Relaxed structures from a DFT study of an O vacancy near the interface of amorphous La2O3 on amorphous HfO2

They can include metastable forms and reference structures, such as a clean host or a free molecule. Learned potentials proposed many of the starting structures, and made any amorphous part.

A periodic cell (Hf40La36O133, charge +1, net moment 1 μB), relaxed in r2SCAN:
209
Lattice="11 0 0 0 11 0 0 0 24.8596" pbc="T T T"
La 1.98 9.22 0.077
O 4.457 6.176 0.316
Hf 9.662 7.125 0.267
O 8.259 2.205 0.375
La 1.223 4.781 0.434
O 0.564 7.43 0.81
La 7.61 10.592 0.886
O 0.823 10.933 0.917
La 4.495 1.988 0.995
O 8.901 8.574 1.367
O 0.284 3.041 1.524
La 7.551 4.358 1.488
O 5.966 8.562 1.559
O 9.427 5.695 1.704
O 2.849 8.637 2.073
O 5.925 0.544 2.291
O 4.042 3.635 2.499
La 4.066 5.917 2.912
La 0.74 0.653 3.088
O 1.564 5.63 3.083
O 6.431 5.746 3.205
La 7.797 7.682 3.228
O 9.437 0.093 3.346
La 0.788 7.821 3.256
La 4.611 9.659 3.291
O 8.139 3.421 3.519
La 10.573 4.17 3.629
O 3.163 0.448 3.912
La 7.553 1.212 4.015
O 9.714 7.562 4.467
O 0.896 9.811 4.504
O 0.962 2.515 4.553
La 3.476 2.681 4.628
O 6.713 9.187 4.608
O 3.905 8.002 4.95
O 4.229 4.917 5.135
O 5.798 2.225 5.332
La 6.586 4.443 5.364
La 9.782 9.922 5.692
O 10.021 4.242 5.852
La 2.611 10.446 6.142
O 8.46 0.814 6.165
La 2.729 6.386 6.538
O 0.75 7.539 6.541
La 5.725 8.142 6.581
O 7.268 6.234 6.705
La 9.691 6.387 6.69
O 2.771 1.838 6.803
La 0.418 2.555 6.933
O 5.086 10.358 7.127
O 0.506 10.839 7.131
La 6.588 1.141 7.457
O 1.626 4.507 7.71
O 9.183 8.714 7.711
O 6.37 3.436 7.937
O 3.165 8.489 7.874
O 4.436 5.669 8.081
La 3.858 3.381 8.338
La 0.68 8.838 8.505
O 9.482 5.758 8.951
La 7.211 5.207 9.137
O 5.947 7.996 9.14
O 0.281 2.367 9.431
La 4.38 9.925 9.384
O 7.418 0.095 9.545
O 4.509 1.314 9.549
La 8.056 8.789 9.736
La 0.52 4.921 9.922
O 1.628 7.075 10.016
O 2.092 10.311 9.956
La 3.899 6.611 10.05
La 9.689 0.81 10.234
O 2.793 3.91 10.423
O 10.272 9.55 10.412
La 2.094 1.42 10.744
O 5.808 4.176 11.015
La 6.162 1.85 11.239
O 7.668 6.18 11.539
O 3.89 8.588 11.567
La 1.292 8.86 11.78
O 8.395 1.269 12.132
O 0.105 1.294 12.252
O 3.877 1.651 12.335
O 7.707 9.617 12.321
O 0.878 4.628 12.441
O 4.356 5.903 12.36
O 10.772 7.089 12.355
Hf 6.354 5.208 12.692
La 3.122 3.888 12.822
La 9.727 3.202 12.978
La 8.658 7.7 13.082
O 2.086 10.757 13.194
O 7.239 3.413 13.268
Hf 4.214 7.716 13.34
Hf 8.08 0.034 13.637
O 6.073 0.846 13.58
O 2.201 7.517 13.594
O 6.214 7.223 13.654
Hf 0.724 6.182 13.828
Hf 3.931 0.404 13.98
O 9.914 9.906 14.138
Hf 0.491 0.562 14.195
O 5.247 4.429 14.442
O 4.435 9.461 14.403
O 9.616 1.522 14.564
O 1.309 2.341 14.615
O 10.583 4.575 14.743
O 7.925 5.899 14.801
Hf 6.312 2.557 14.903
O 2.382 5.057 14.88
O 4.194 2.057 15.023
O 10.322 7.26 15.024
O 7.654 9.003 15.409
O 4.444 7.085 15.471
O 7.503 0.832 15.663
Hf 6.558 7.153 15.717
O 2.687 10.908 15.856
O 8.07 3.393 16.035
Hf 1.134 3.752 16.009
Hf 4.141 4.925 16.096
Hf 9.37 5.457 16.148
Hf 9.718 8.933 16.064
O 10.991 0.066 16.227
O 5.108 0.053 16.418
Hf 3.953 9.126 16.388
Hf 9.295 1.461 16.701
O 5.465 3.062 16.83
O 2.934 3.464 16.861
O 0.397 5.694 16.884
O 8.683 7.222 17.04
Hf 6.827 10.301 17
Hf 3.783 1.568 17.142
O 10.677 2.943 17.167
O 5.942 5.612 17.181
O 2.238 8.401 17.179
O 5.759 8.488 17.189
O 8.822 10.449 17.418
O 3.345 6.059 17.619
Hf 1.46 10.376 17.551
O 10.862 8.952 17.735
Hf 7.104 3.697 17.856
O 1.868 1.417 18.02
O 8.757 4.907 18.053
O 7.883 1.851 18.192
O 3.504 10.354 18.229
Hf 1.434 6.647 18.28
Hf 4.838 6.281 18.947
O 1.433 4.522 18.984
O 6.256 10.352 18.952
O 10.105 1.083 19.05
O 4.636 1.729 19.108
Hf 0.587 2.652 19.161
Hf 8.893 6.545 19.19
O 8.489 8.53 19.224
Hf 9.858 10.04 19.311
O 6.851 6.537 19.629
O 10.869 6.977 19.643
O 0.936 10.366 19.559
O 4.46 4.586 19.825
O 7.039 3.463 19.86
Hf 4.481 10.829 19.917
O 2.716 6.67 20.069
O 4.783 7.977 20.053
Hf 6.689 8.655 20.126
Hf 8.446 1.895 20.331
O 9.959 3.31 20.316
O 1.728 2.629 20.839
Hf 5.262 2.87 20.78
Hf 2.439 4.703 20.806
O 8.501 10.798 20.77
O 3.167 9.687 21.136
O 10.355 9.148 21.224
O 9.075 5.891 21.272
O 5.755 9.993 21.377
O 0.654 5.225 21.487
Hf 1.236 9.982 21.468
O 4.14 1.093 21.627
O 6.724 1.712 21.622
Hf 3.615 7.68 21.818
O 7.561 7.986 21.787
Hf 10.838 7.047 21.906
O 3.731 3.532 22.028
Hf 10.141 4.057 22.287
O 6.124 4.269 22.292
O 9.106 2.216 22.416
O 1.55 8.152 22.409
Hf 7.361 5.975 22.466
Hf 8.582 9.606 22.517
O 2.997 5.88 22.57
O 1.107 0.458 22.706
O 5.38 6.719 22.67
Hf 2.47 2.062 22.823
Hf 5.011 10.74 23.092
O 9.704 8.099 23.321
O 0.666 3.145 23.376
O 8.408 4.429 23.408
Hf 7.291 2.607 23.457
Hf 4.504 4.817 23.597
O 4.12 8.856 23.632
O 10.636 5.768 23.657
O 6.708 9.474 23.816
O 9.117 10.75 23.97
O 3.397 0.628 24.104
O 6.089 1.012 24.174
O 3.088 3.455 24.407
O 7.429 6.66 24.416
La 10.503 1.478 24.62
Hf 5.694 7.773 24.622
O 5.864 3.651 24.743

A periodic cell (Hf40La36O133, charge +1, net moment 1 μB), relaxed in r2SCAN:
209
Lattice="11 0 0 0 11 0 0 0 24.8596" pbc="T T T"
La 1.972 9.205 0.055
O 4.428 6.169 0.296
Hf 9.624 7.115 0.292
O 8.259 2.186 0.369
La 1.172 4.761 0.465
O 0.542 7.437 0.772
La 7.604 10.532 0.923
O 0.784 10.879 0.925
La 4.465 1.987 1.007
La 7.56 4.354 1.459
O 8.878 8.503 1.468
O 0.293 2.978 1.553
O 9.511 5.598 1.649
O 5.949 8.555 1.56
O 2.855 8.584 2.042
O 5.923 0.564 2.263
O 3.925 3.659 2.459
La 4.015 5.948 2.842
La 0.742 0.701 3.065
O 1.5 5.66 3.061
O 6.369 5.708 3.071
La 0.728 7.868 3.187
La 4.574 9.702 3.241
O 9.448 0.141 3.389
La 7.715 7.657 3.405
O 8.105 3.442 3.534
La 10.55 4.173 3.638
O 3.155 0.529 3.801
La 7.51 1.198 4.025
O 9.756 7.662 4.452
O 6.692 9.395 4.54
O 0.928 9.848 4.503
O 0.947 2.534 4.586
La 3.445 2.734 4.607
O 3.945 8.082 4.95
O 4.187 4.964 5.08
O 5.765 2.256 5.329
La 6.55 4.5 5.271
La 9.804 9.987 5.67
O 10.042 4.306 5.871
O 7.322 6.608 5.886
La 2.616 10.516 6.122
O 8.457 0.857 6.184
La 2.73 6.452 6.502
La 5.743 8.271 6.525
La 9.626 6.461 6.644
O 0.699 7.511 6.595
O 2.768 1.895 6.815
La 0.424 2.615 6.946
O 5.085 10.47 7.12
O 0.512 10.874 7.146
La 6.6 1.227 7.455
O 1.684 4.527 7.724
O 9.133 8.74 7.703
O 3.102 8.638 7.8
O 6.447 3.554 7.907
O 4.424 5.764 8.013
La 3.883 3.446 8.297
La 0.673 8.874 8.497
O 9.505 5.755 8.951
O 5.924 8.085 9.113
La 4.348 9.985 9.342
La 7.404 5.007 9.403
O 4.511 1.371 9.549
O 0.272 2.436 9.476
O 7.421 0.152 9.559
La 8.03 8.855 9.722
La 0.61 4.985 9.913
La 3.999 6.644 10.04
O 1.718 7.117 10.002
O 2.079 10.364 9.98
La 9.715 0.818 10.247
O 2.855 3.968 10.409
O 10.269 9.558 10.412
La 2.107 1.474 10.74
O 5.884 4.132 11.104
La 6.156 1.791 11.281
O 7.784 6.057 11.633
O 3.927 8.603 11.571
La 1.334 8.864 11.773
O 8.41 1.257 12.141
O 0.118 1.29 12.26
O 10.812 7.087 12.342
O 7.716 9.61 12.324
O 3.876 1.649 12.352
O 0.913 4.622 12.437
O 4.427 5.904 12.362
La 3.167 3.911 12.82
Hf 6.406 5.188 12.807
La 9.749 3.188 12.983
La 8.7 7.704 13.079
O 2.089 10.738 13.216
O 7.27 3.369 13.339
Hf 4.247 7.717 13.34
O 6.075 0.812 13.599
O 2.236 7.493 13.58
Hf 8.092 0.021 13.651
O 6.252 7.23 13.662
Hf 0.745 6.174 13.825
Hf 3.925 0.392 13.998
O 9.917 9.896 14.144
Hf 0.498 0.552 14.209
O 4.442 9.453 14.417
O 5.251 4.406 14.465
O 9.625 1.513 14.575
O 1.315 2.328 14.628
O 10.592 4.565 14.737
O 7.916 5.857 14.787
Hf 6.32 2.516 14.94
O 2.395 5.047 14.886
O 4.201 2.043 15.04
O 10.323 7.249 15.012
O 7.66 9.005 15.41
O 4.471 7.074 15.473
O 7.514 0.82 15.675
Hf 6.585 7.151 15.734
O 2.694 10.899 15.868
Hf 1.143 3.745 16.014
O 8.084 3.379 16.066
Hf 4.149 4.915 16.115
Hf 9.367 5.429 16.148
Hf 9.72 8.92 16.069
O 10.995 0.043 16.233
O 5.116 0.046 16.433
Hf 3.962 9.113 16.398
Hf 9.301 1.452 16.722
O 5.469 3.048 16.852
O 2.938 3.452 16.872
O 0.391 5.685 16.881
O 8.657 7.199 17.015
Hf 6.832 10.293 17.02
Hf 3.782 1.554 17.157
O 10.682 2.935 17.169
O 5.947 5.599 17.193
O 2.24 8.389 17.174
O 5.77 8.48 17.2
O 8.829 10.43 17.424
O 3.344 6.054 17.619
Hf 1.461 10.357 17.56
O 10.863 8.921 17.738
Hf 7.106 3.689 17.877
O 1.866 1.399 18.029
O 8.766 4.896 18.063
O 7.874 1.83 18.202
O 3.506 10.335 18.238
Hf 1.427 6.638 18.283
O 10.102 1.063 19.04
O 1.427 4.509 18.981
Hf 4.833 6.267 18.957
O 6.259 10.342 18.967
O 4.63 1.71 19.119
Hf 0.582 2.638 19.166
Hf 8.892 6.524 19.209
O 8.483 8.508 19.214
Hf 9.854 10.018 19.318
O 6.844 6.518 19.639
O 10.865 6.958 19.646
O 0.929 10.344 19.563
O 4.457 4.566 19.822
O 7.042 3.447 19.875
Hf 4.479 10.811 19.93
O 2.716 6.656 20.062
O 4.78 7.968 20.054
Hf 6.688 8.639 20.132
Hf 8.439 1.871 20.343
O 9.952 3.285 20.32
O 1.716 2.613 20.843
Hf 5.256 2.854 20.789
Hf 2.433 4.69 20.805
O 8.5 10.774 20.774
O 3.158 9.67 21.137
O 10.348 9.124 21.233
O 9.067 5.871 21.271
O 5.751 9.972 21.389
O 0.645 5.203 21.487
Hf 1.227 9.959 21.473
O 4.133 1.074 21.636
O 6.715 1.687 21.625
Hf 3.618 7.668 21.821
O 7.563 7.965 21.787
Hf 10.831 7.023 21.93
O 3.718 3.513 22.023
Hf 10.134 4.034 22.293
O 6.109 4.251 22.293
O 9.096 2.188 22.42
O 1.545 8.133 22.413
Hf 7.351 5.952 22.468
Hf 8.57 9.585 22.531
O 2.995 5.866 22.553
O 1.098 0.434 22.712
O 5.378 6.706 22.668
Hf 2.456 2.049 22.83
Hf 5.005 10.728 23.102
O 9.686 8.078 23.337
O 0.645 3.119 23.385
O 8.393 4.405 23.404
Hf 7.279 2.579 23.466
Hf 4.485 4.797 23.597
O 10.619 5.747 23.65
O 4.119 8.841 23.631
O 6.709 9.448 23.825
O 9.107 10.708 24.001
O 3.384 0.614 24.112
O 6.082 0.99 24.182
O 3.064 3.444 24.397
O 7.422 6.635 24.424
La 10.486 1.445 24.622
Hf 5.687 7.755 24.63
O 5.848 3.634 24.743

A periodic cell (Hf40La36O133, charge -2, net moment 2 μB), relaxed in r2SCAN:
209
Lattice="11 0 0 0 11 0 0 0 24.8596" pbc="T T T"
La 1.964 9.173 0.077
La 1.227 4.705 0.322
O 4.43 6.171 0.291
Hf 9.655 7.115 0.342
O 8.276 2.181 0.38
O 0.581 7.354 0.857
La 7.609 10.57 0.932
O 0.697 10.819 0.891
La 4.338 1.968 1.102
O 0.308 3.03 1.499
La 7.549 4.371 1.486
O 8.877 8.525 1.46
O 5.894 8.579 1.59
O 9.479 5.638 1.736
O 2.874 8.554 2.046
O 5.964 0.617 2.248
O 3.644 3.843 2.345
La 3.999 6.061 2.848
La 0.695 0.813 2.978
O 6.331 5.736 3.029
O 3.197 0.859 3.146
La 4.522 9.807 3.217
La 0.717 7.991 3.285
O 9.424 0.162 3.381
La 7.655 7.724 3.423
O 8.11 3.477 3.545
La 10.549 4.304 3.675
O 1.518 5.908 3.743
La 7.482 1.232 4.033
La 3.385 2.829 4.523
O 9.698 7.861 4.472
O 6.587 9.479 4.476
O 1.052 10.026 4.474
O 0.893 2.597 4.552
O 3.889 8.165 4.919
O 4.215 4.969 5.034
O 5.694 2.293 5.246
La 6.538 4.539 5.32
La 9.823 10.08 5.687
O 9.94 4.423 5.844
O 7.266 6.728 5.764
O 8.415 0.906 6.186
La 2.618 10.605 6.212
La 2.54 6.477 6.307
La 5.64 8.302 6.528
O 0.581 7.671 6.564
O 2.745 1.996 6.741
La 9.524 6.583 6.672
La 0.368 2.708 6.938
O 5.061 10.563 7.083
O 0.506 10.944 7.178
La 6.586 1.339 7.485
O 1.617 4.595 7.624
O 9.051 8.849 7.657
O 2.991 8.865 7.733
O 6.345 3.733 7.77
O 4.225 5.972 7.839
La 3.848 3.583 8.195
La 0.63 8.931 8.535
O 9.575 5.867 8.954
O 5.81 8.207 9.045
La 4.367 10.074 9.332
O 0.402 2.456 9.36
O 4.422 1.493 9.487
La 7.685 4.668 9.545
O 7.097 0.07 9.58
La 7.975 8.946 9.706
La 0.618 5.038 9.954
La 4.058 6.665 9.974
O 1.756 7.176 9.986
O 2.08 10.388 10.021
La 9.689 1.014 10.155
O 2.897 4.105 10.347
O 10.211 9.611 10.393
La 2.117 1.526 10.662
O 5.912 4.113 11.125
La 6.123 1.72 11.258
O 3.962 8.6 11.576
La 1.359 8.851 11.76
O 8.131 5.564 11.937
O 8.378 1.146 12.093
O 0.114 1.388 12.185
O 4.463 5.893 12.348
O 10.874 7.061 12.332
O 7.641 9.464 12.306
O 3.834 1.641 12.361
O 0.992 4.635 12.448
La 3.204 3.93 12.772
La 9.586 3.285 12.925
Hf 6.419 5.083 12.855
La 8.742 7.592 13.043
O 2.053 10.685 13.228
Hf 4.293 7.694 13.327
O 7.185 3.215 13.361
O 6.029 0.7 13.597
O 6.31 7.153 13.63
O 2.286 7.457 13.578
Hf 8.047 10.913 13.575
Hf 0.798 6.139 13.831
Hf 3.877 0.353 13.992
O 9.874 9.842 14.022
Hf 0.423 0.578 14.057
O 4.446 9.426 14.437
O 9.589 1.494 14.493
O 5.256 4.349 14.498
O 1.344 2.243 14.669
O 10.635 4.529 14.744
O 7.918 5.769 14.845
O 2.421 5 14.904
Hf 6.297 2.379 14.972
O 10.328 7.211 14.989
O 4.22 1.974 15.068
O 7.685 8.945 15.416
O 4.523 7.021 15.461
O 7.527 0.72 15.654
Hf 6.615 7.098 15.741
O 2.78 10.889 15.903
O 8.123 3.265 16.049
Hf 1.165 3.679 16.017
Hf 9.766 8.924 16.01
Hf 4.166 4.884 16.137
O 10.996 10.899 16.063
Hf 9.414 5.42 16.154
Hf 3.981 9.117 16.431
O 5.192 0.018 16.511
Hf 9.336 1.389 16.579
O 5.52 2.957 16.895
O 2.964 3.403 16.887
O 0.422 5.648 16.896
O 8.676 7.163 17.019
Hf 6.886 10.216 17.052
Hf 3.785 1.485 17.182
O 10.723 2.81 17.192
O 5.972 5.55 17.215
O 2.278 8.333 17.154
O 5.796 8.425 17.222
O 8.902 10.431 17.417
Hf 1.427 10.318 17.544
O 3.367 6.03 17.643
O 10.897 8.754 17.662
Hf 7.189 3.59 17.868
O 8.787 4.867 18.046
O 1.858 1.348 18.071
O 8.098 1.797 18.234
Hf 1.432 6.669 18.277
O 3.53 10.298 18.265
O 1.435 4.5 19.009
Hf 4.88 6.266 18.958
O 6.271 10.329 18.985
O 4.622 1.673 19.158
Hf 0.574 2.601 19.212
Hf 8.904 6.521 19.184
O 8.503 8.495 19.189
Hf 9.979 9.964 19.278
O 10.255 1.002 19.581
O 1.079 10.059 19.553
O 6.883 6.516 19.673
O 10.868 6.951 19.668
O 4.488 4.579 19.845
O 7.043 3.365 19.858
Hf 4.481 10.771 19.956
O 2.73 6.673 20.079
O 4.827 7.969 20.075
Hf 6.748 8.665 20.166
O 9.926 3.361 20.32
Hf 8.489 1.802 20.418
Hf 5.276 2.834 20.79
Hf 2.447 4.695 20.796
O 8.415 10.661 20.784
O 1.743 2.615 20.856
O 3.196 9.668 21.234
O 9.081 5.878 21.3
O 10.355 9.108 21.266
O 5.754 9.963 21.425
O 0.673 5.218 21.524
Hf 1.232 9.933 21.488
O 4.135 1.069 21.667
O 6.715 1.675 21.68
Hf 3.641 7.658 21.833
O 7.587 7.952 21.832
Hf 10.833 7.03 21.943
O 3.742 3.518 22.014
Hf 10.12 4.05 22.268
O 6.129 4.246 22.3
O 9.115 2.184 22.439
O 1.562 8.116 22.44
Hf 7.368 5.947 22.492
Hf 8.595 9.572 22.538
O 3.01 5.86 22.584
O 1.095 0.46 22.687
O 5.398 6.697 22.686
Hf 2.49 2.023 22.805
Hf 5 10.711 23.136
O 0.657 3.139 23.367
O 8.399 4.392 23.416
O 9.747 8.1 23.397
Hf 7.256 2.569 23.51
Hf 4.515 4.786 23.597
O 10.61 5.743 23.672
O 4.125 8.818 23.674
O 6.702 9.443 23.858
O 9.069 10.756 23.983
O 3.359 0.58 24.14
O 6.049 0.992 24.221
O 3.082 3.4 24.359
O 7.44 6.63 24.451
La 10.485 1.446 24.562
Hf 5.699 7.755 24.658
O 5.85 3.635 24.769

A periodic cell (Hf40La36O133, charge -1, net moment 1 μB), relaxed in r2SCAN:
209
Lattice="11 0 0 0 11 0 0 0 24.8596" pbc="T T T"
La 1.933 9.213 0.039
O 4.425 6.177 0.298
Hf 9.597 7.107 0.303
O 8.259 2.196 0.371
La 1.172 4.778 0.475
O 0.517 7.432 0.791
La 7.613 10.564 0.941
O 0.679 10.847 0.883
La 4.365 1.957 1.107
O 0.295 2.991 1.538
La 7.484 4.37 1.508
O 8.845 8.508 1.453
O 5.884 8.581 1.571
O 9.474 5.586 1.652
O 2.839 8.586 2.008
O 5.969 0.597 2.252
O 3.952 3.773 2.429
La 4.011 6.057 2.855
La 0.702 0.78 2.988
O 1.462 5.698 3.083
O 6.348 5.77 3.062
O 3.195 0.831 3.2
La 0.717 7.915 3.197
La 4.507 9.789 3.184
O 9.399 0.171 3.379
La 7.67 7.723 3.425
O 8.071 3.476 3.568
La 10.502 4.215 3.646
La 7.45 1.22 4.067
O 9.743 7.778 4.44
O 1.03 9.956 4.443
La 3.398 2.825 4.545
O 6.626 9.512 4.474
O 0.913 2.559 4.57
O 3.935 8.098 4.849
O 4.137 5.005 5.077
O 5.693 2.323 5.316
La 6.501 4.567 5.347
La 9.82 10.057 5.656
O 7.285 6.741 5.768
O 10.022 4.402 5.861
O 8.421 0.886 6.208
La 2.597 10.63 6.15
La 2.667 6.541 6.485
La 5.701 8.39 6.469
O 0.617 7.572 6.58
La 9.548 6.546 6.671
O 2.745 1.991 6.787
La 0.41 2.715 6.967
O 5.051 10.617 7.039
O 0.509 10.914 7.136
La 6.6 1.352 7.513
O 9.089 8.817 7.637
O 2.987 8.867 7.639
O 1.684 4.595 7.698
O 6.455 3.741 7.81
O 4.332 5.917 7.933
La 3.883 3.554 8.246
La 0.624 8.921 8.506
O 5.799 8.324 8.936
O 9.618 5.872 8.991
La 4.32 10.105 9.275
O 0.339 2.426 9.4
O 4.498 1.481 9.483
O 7.24 0.139 9.592
La 7.691 4.765 9.587
La 7.957 8.901 9.688
La 0.706 5.095 9.961
La 4.263 6.686 10.043
O 1.869 7.179 9.953
O 2.062 10.401 9.985
La 9.691 0.902 10.217
O 2.894 3.982 10.383
O 10.219 9.58 10.378
La 2.087 1.54 10.692
O 5.928 4.099 11.146
La 6.145 1.714 11.292
O 4.007 8.619 11.594
La 1.422 8.842 11.739
O 8.39 1.145 12.144
O 0.107 1.343 12.21
O 8.32 5.318 12.15
O 10.912 7.091 12.307
O 7.687 9.478 12.335
O 3.846 1.595 12.352
O 1.01 4.648 12.441
O 4.445 5.878 12.383
La 3.219 3.905 12.794
La 9.559 3.285 12.936
Hf 6.449 5.07 12.869
La 8.743 7.551 12.98
Hf 4.316 7.684 13.339
O 2.038 10.668 13.259
O 7.154 3.167 13.385
O 6.027 0.671 13.622
O 2.305 7.471 13.585
Hf 8.05 10.907 13.623
O 6.334 7.131 13.651
Hf 0.806 6.157 13.817
Hf 3.871 0.334 13.986
Hf 0.408 0.573 14.105
O 9.889 9.867 14.118
O 5.258 4.353 14.494
O 4.456 9.419 14.454
O 9.604 1.522 14.567
O 1.383 2.243 14.636
O 10.636 4.543 14.728
O 2.429 5.014 14.896
O 7.913 5.765 14.921
Hf 6.285 2.356 14.989
O 10.33 7.22 14.981
O 4.201 1.962 15.062
O 7.676 8.947 15.446
O 4.533 7.036 15.478
O 7.525 0.733 15.678
Hf 6.628 7.102 15.754
O 2.766 10.85 15.924
Hf 1.168 3.68 15.961
Hf 9.745 8.9 16.033
O 8.103 3.282 16.087
Hf 4.169 4.877 16.13
O 0.017 0.008 16.186
Hf 9.435 5.4 16.176
Hf 4 9.084 16.431
O 5.168 0.02 16.521
Hf 9.309 1.435 16.673
O 5.468 2.994 16.883
O 2.945 3.418 16.882
O 0.441 5.672 16.88
O 8.736 7.174 17.051
Hf 6.87 10.236 17.066
Hf 3.783 1.508 17.177
O 10.703 2.917 17.161
O 5.962 5.552 17.233
O 2.264 8.36 17.174
O 5.8 8.426 17.256
O 8.869 10.422 17.427
Hf 1.468 10.327 17.535
O 3.368 6.038 17.632
O 10.878 8.903 17.719
Hf 7.128 3.645 17.867
O 1.86 1.365 18.039
O 8.779 4.869 18.073
O 7.907 1.791 18.217
Hf 1.447 6.621 18.29
O 3.509 10.299 18.28
O 1.435 4.508 19.001
Hf 4.854 6.245 18.969
O 6.272 10.327 19.006
O 10.135 1.043 19.11
O 4.621 1.689 19.148
Hf 0.588 2.631 19.163
Hf 8.901 6.52 19.194
O 8.473 8.505 19.215
Hf 9.868 10.001 19.312
O 10.866 6.955 19.645
O 0.944 10.284 19.55
O 6.86 6.501 19.674
O 4.454 4.555 19.844
O 7.039 3.417 19.872
Hf 4.486 10.794 19.953
O 2.72 6.648 20.081
O 4.786 7.95 20.069
Hf 6.689 8.624 20.156
O 9.955 3.288 20.317
Hf 8.449 1.854 20.353
O 1.724 2.605 20.842
Hf 5.258 2.84 20.802
Hf 2.433 4.683 20.823
O 8.499 10.755 20.78
O 10.346 9.113 21.238
O 3.163 9.659 21.161
O 9.071 5.871 21.281
O 5.75 9.954 21.42
O 0.645 5.21 21.496
Hf 1.228 9.948 21.466
O 6.715 1.677 21.643
O 4.132 1.064 21.661
Hf 3.618 7.653 21.835
O 7.57 7.957 21.808
Hf 10.821 7.025 21.939
O 3.717 3.501 22.042
Hf 10.123 4.041 22.285
O 6.097 4.248 22.294
O 9.095 2.194 22.423
O 1.541 8.126 22.421
Hf 7.341 5.942 22.466
Hf 8.565 9.585 22.539
O 2.99 5.857 22.574
O 1.082 0.435 22.689
O 5.374 6.706 22.674
Hf 2.453 2.042 22.838
Hf 4.994 10.727 23.128
O 0.647 3.13 23.37
O 8.383 4.405 23.395
O 9.7 8.097 23.358
Hf 7.256 2.578 23.493
Hf 4.482 4.779 23.627
O 4.109 8.835 23.647
O 10.608 5.751 23.657
O 6.705 9.448 23.842
O 9.075 10.743 23.983
O 3.347 0.594 24.124
O 6.052 0.995 24.206
O 3.049 3.436 24.412
O 7.414 6.635 24.423
La 10.461 1.467 24.583
Hf 5.682 7.764 24.637
O 5.842 3.632 24.749
